First-principles data

Calculations on LaCoRhPt3 (space group Imma) with r²SCAN (remark: not the ground state) yield a density of states within about 0.4 eV of the Fermi level of 0.760 states/eV per atom and a spin polarisation near the Fermi level of -19.32 %.